interstitial H near the interface of SiO2 on Si(001) under 1.5% biaxial compression, z = 5.7 Å into a-SiO2 (z = 0 at interface 1), nearest bonded atoms 1 O at q = +1 and 1 Si at q = -1 | TASK (remark: one site in one model; shallow levels aren't counted) | equilibrium charge state at EF = E_VBM of Si 1 e | stable charge state at the Si CBM -1 e
beta-silicon nitride [P6_3/m], point defect Y(Si), total magnetic moment 2 μB for q = +1 and 1 μB for q = 0 | HISS (remark: it has rearranged away from the named sites; this method missed its lab check) | (1+/0) CTL above the VBM 0.71 eV | donor ionization energy (1+/0) 5.91 eV
amorphous InGaZnO4 of low density (5.24 g/cm³), 11 O atoms (those within 4 Å of the defect) at an O vacancy (charge 0; the missing O was bonded to 1 Ga and 2 Zn; nearest metals Zn at 1.4 Å, Zn at 1.6 Å, Ga at 1.6 Å, Zn at 3.5 Å and Ga at 3.6 Å) | r2SCAN (remark: not checked against measurements; a learned potential made the glass) | initial-state contribution to the mean oxygen 1s binding-energy shift from the same atoms in the absence of the defect 0.01 eV
orthorhombic copper disulfide [Pnnm] | PBEsol + Boltzmann transport (remark: the same calculation in r2SCAN missed its lab check) | phonon-limited electrical resistivity along a at 673 K 36.7 μΩ-cm | ρb(673 K), phonon-limited 55.8 μΩ-cm | c-axis phonon-limited resistivity at 673 K 51.1 μΩ-cm | directionally averaged electron-phonon resistivity at 673 K 46.3 μΩ-cm
SiHBr3 adsorbed on Si-terminated C49-TiSi2(021) (axes a < c < b) | optB88-vdW//rev-vdW-DF2 (remark: the same calculation in rev-vdW-DF2 missed its lab check) | adsorption energy (negative values indicate binding) -0.54 eV | formation energy relative to HBr(g), SiH4(g) and H2(g) -2.90 eV
amorphous Ga-Zn mixed oxide with a molar Ga-to-Zn ratio of 2:1, Zn atom (bonded to 4 O; 3.06 Å from the defect) (the lower in coupling of 2 such) at an O vacancy holding one H (charge -1; as H on metal; the missing O was bonded to 2 Ga and 1 Zn; nearest metals Ga at 1.4 Å, Zn at 1.5 Å, Ga at 2.1 Å, Zn at 3.1 Å and Ga at 3.3 Å) | r2SCAN (remark: such values missed their lab check; a learned potential made the glass; metals trap two of the electrons, and in HSE06 such forms are almost never as stable as charge +1) | electric quadrupole interaction constant C_Q(⁶⁷Zn) -17.0 MHz | ηQ 0.77
elementary step C2H2* → CHC* + H* on the Si-terminated (011) surface of PtSi (axes b < a < c) | harmonic transition-state theory on optB88-vdW//rev-vdW-DF2 (remark: the same calculation in rev-vdW-DF2 missed its lab check on barriers) | log10 of the forward rate constant in s⁻¹ at 200 °C -7.5 | log10 of the forward rate constant in s⁻¹ at 300 °C -3.6 | log10 of the forward rate constant in s⁻¹ at 400 °C -0.9 | lg(k_rev/s⁻¹) at 300 °C, site-normalised, unit coverages -0.7 | reactive sticking coefficient at 300 °C (log10) -1.3
solid Ti(C6H7N2)2(NMe2)2 (C6H7N2 has SMILES CN=c1cccc[n-]1), molecular crystal, space group Fdd2, 2 formula units per primitive cell | r²SCAN-D4//rev-vdW-DF2 (remark: the same calculation in rev-vdW-DF2 missed its lab check on differences between like compounds) | ΔE_sub (static, no vibrations) 115.2 kJ/mol | ΔH_sub(298 K) estimated as ΔE_static − 2RT 110.3 kJ/mol | D4 dispersion correction to the static sublimation energy 80.8 kJ/mol
bare (100) surface of TiN, ordered monolayer of the phosphonic acid C2H7O3P (R-PO(OH)2 → RPO3H* + ½ H2, R = ethyl), molecules packed at 3.2 per nm², 2 to a cell | rev-vdW-DF2 | average number of bonds to the surface 2 per molecule | mean molecule–substrate oxygen–titanium bond distance 2.08 angstrom
cubic magnesium aluminate [Fd-3m], cleavage on the (311) plane, spinel structure, a cut that shares one atomic plane's atoms between the two sides, with O outermost on both sides | r2SCAN (remark: not checked against measurements; may depend on the slab's thickness; this cut was chosen for its relaxed work, and a flat one may break fewer bonds) | rigid decohesion energy (sum over both surfaces, no relaxation) 5.77 J m-2 | rigid separation energy per cut bond 1.77 eV
polar orthorhombic (Pca21) HfO2 with Ca on 3.12% of the cation sites and compensating vacancies on 1.56% of the O sites, (001) film at 0% biaxial strain, one quasi-random Hf31CaO63 cell | r²SCAN+rVV10 | average volume per cation 33.28 Å³ | mean polar shift of the anions from ideal fluorite positions 0.277 angstrom | average in-plane normal stress, (σ1 + σ2)/2, tension positive 0.0 GPa
wurtzite-type AlN with yttrium substituted on 16.7% of the cation sites, (0001) film, +2% biaxial strain, one Al40Y8N48 SQS | r2SCAN (remark: not checked against measurements) | ε11^S (static, ⊥ c) 9.54 | c-axis static dielectric constant, strain-clamped 11.97
the second transition state in the aqueous cleavage of the Ge-O bond of Ge(OH)3-OGe(OH)3 (a cluster model of GeO2) by two HF, 3 further explicit waters, etchant at 1 mol/L, its parts already together, associative path; at this point: H transfer | B3LYP-D4/C-PCM | Ge–O distance to the leaving group 1.949 angstrom | imag. freq. (abs. value) 457 1/cm
bare Cu(111) versus methylated amorphous SiO2 (a model of SiOCH), with 2.8 Si-CH3 and 1.4 OH per nm², initial uptake of bis(ethylcyclopentadienyl)ruthenium after the inhibitor 3-hexyne (100 Pa; a full layer wherever it stays), precursor pressure of 10 Pa | transition-state theory on rev-vdW-DF2//r²SCAN+rVV10 (no better than guessing on published processes) (remark: this method missed its lab check on sticking probabilities; first steps on ideal surfaces, not a film's selectivity; one patch of a glass that a learned potential made; the slab may have a lower form; this approach missed its lab check on selectivity; uptake on Cu(111) is rough; uptake on SiOCH may be too high) | log10 of the ratio of the uptake rate on Cu(111) to that on SiOCH at 250 °C 1.8
the Si adatom on Si-terminated CsCl-type RuSi(210), ideal cut, lowest-energy termination | PBEsol (remark: not checked against measurements; this ideal face wouldn't be stable in equilibrium) | E_f,eff (300 °C, stoichiometric bulk reference) -0.36 eV
the aqueous cleavage of the Si-N bond of Si(NH2)3-NHSi(NH2)3 (a cluster model of silicon nitride) by acid hydrolysis with H3O⁺, 3 further explicit waters, etchant at 1 mol/L, a second alternative to the lowest path found, associative path | PBE0-D3(BJ)/SMD//B3LYP-D4 (remark: this method missed its lab check; ωB97M-V's Si-N barriers are far below those from measured etch rates) | Gibbs free energy of activation ΔG‡ at 25 °C for the greatest climb from the reactants or any previously reached minimum 67.5 kJ/mol